Calculated properties

interstitially incorporated O₂ molecule in amorphous gallium-zinc oxide (Ga:Zn molar ratio of 1:5), charge -2, as a peroxide ion, with O bonded to Ga at 2.01 Å, Zn at 2.03 Å, Zn at 2.18 Å, and O bonded to Zn at 2.06 Å, Zn at 2.10 Å, Zn at 2.45 Å | r²SCAN (remark: a learned potential made the glass) | O–O bond length: 1.505 Å | largest harmonic vibrational wavenumber with only the defect atoms free to move: 834 cm⁻¹ | average net Bader charge on that O: -0.72 e
peroxide defect formed by hole self-trapping (charge state +2) in a-InGaZnO₄ (cooling rate 3 K/ps), charge +2, as a peroxide ion, with O bonded to In at 2.19 Å, In at 2.32 Å, Zn at 2.34 Å, and O bonded to Ga at 2.06 Å, In at 2.37 Å, Zn at 2.46 Å | r²SCAN (remark: a learned potential made the glass) | O–O bond length: 1.482 Å | largest harmonic vibrational wavenumber with only the defect atoms free to move: 870 cm⁻¹ | average net Bader charge on that O: -0.71 e
peroxide-type STH defect (q = +2) in a-InGaZnO (In/Ga/Zn = 1/3/6), charge +2, as a peroxide ion, with O bonded to Ga at 1.91 Å, In at 2.14 Å, and O bonded to Zn at 1.92 Å, Zn at 2.25 Å | r²SCAN (remark: a learned potential made the glass; the holes would rather be in the valence band) | O–O bond length: 1.492 Å | largest harmonic vibrational wavenumber with only the defect atoms free to move: 840 cm⁻¹ | average net Bader charge on that O: -0.69 e
oxygen interstitial (O_i) in a-In-Ga-Zn-O with In:Ga:Zn = 5:1:6, charge 0, as a peroxide ion, with O bonded to Zn at 2.00 Å, In at 2.18 Å, and O bonded to Zn at 2.05 Å, In at 2.20 Å, In at 2.34 Å | r²SCAN (remark: a learned potential made the glass) | O–O bond length: 1.532 Å | largest harmonic vibrational wavenumber with only the defect atoms free to move: 811 cm⁻¹ | average net Bader charge on that O: -0.72 e